DFT results

reaction TiCpCl3* → TiCpCl2* + Cl* on Si-terminated C54-TiSi2(111) precovered with 17.6 Ti per nm², surface cell area 1.36 nm² | optB88-vdW//rev-vdW-DF2 (remark: the same calculation in rev-vdW-DF2 missed its lab check on clean surfaces' barriers; it binds differently on the clean surface) | energy of the transition state less that on the clean surface, both relative to the gas: -4.32 eV
outward diffusion of N at the Cu(100) surface, the most weakly bound atom of an adsorbed layer of 5.1 N atoms/nm² (3 per cell), with the others left on the surface, from its most stable site up to 2.15 Å deep to that on the surface | RPBE on rescaled rev-vdW-DF2 geometries (remark: not checked against measurements) | overall barrier (without zero-point energy): 0.48 eV